[r²SCAN+rVV10] MnTaTe5 (space group Cmcm, #63): mean net atomic charge of Mn from Bader analysis = 0.79 e, mean net atomic charge of Ta from Bader analysis = 1.41 e, mean net atomic charge of Te from Bader analysis = -0.44 e
[r2SCAN] Sr2Pb3 (space group P4/mbm, #127): reflectance (λ = 450 nm) = 45 %, reflectance (λ = 550 nm) = 55 %, reflectance (λ = 633 nm) = 55 %, reflectance (λ = 650 nm) = 55 %